[PBE] trigonal MoTiN₂ (P3̄m1, #164): mean Fermi velocity ⟨v_F⟩ = 3.589 10⁵ m/s
[revTPSS] rhombohedral GaAgOSe (R3m, #160), on the lattice of AgGaOS (remark: doubtful): mean Fermi velocity ⟨v_F⟩ = 4.592 10⁵ m/s
[PBE] hcp zinc metal, +2% uniaxial strain along [0001], other dimensions held (remark: doubtful): mean Fermi velocity ⟨v_F⟩ = 14.57 10⁵ m/s, strain energy per atom = 1.935 meV atom⁻¹
[revPBE+SOC] orthorhombic SnAl₂Zr (Pmm2, #25) (remark: doubtful): mean Fermi velocity ⟨v_F⟩ = 4.789 10⁵ m/s
[SCAN] TiTaRu2 (Fm-3m): mean Fermi velocity ⟨v_F⟩ = 3.468 10⁵ m/s
[PBEsol] AuCu3-type Sn₃Y, -3.6% uniaxial strain along [111], other dimensions held: mean Fermi velocity ⟨v_F⟩ = 7.179 10⁵ m/s, strain energy per atom = 11.90 meV atom⁻¹, uniaxial stress (tension positive) = -4.439 GPa
[revTPSS] hexagonal titanium mononitride (P6₃/mmc, #194), on the lattice of ZrN (remark: doubtful): mean Fermi velocity ⟨v_F⟩ = 2.970 10⁵ m/s
[AM05] NaSb (P4/mmm): mean Fermi velocity ⟨v_F⟩ = 10.48 10⁵ m/s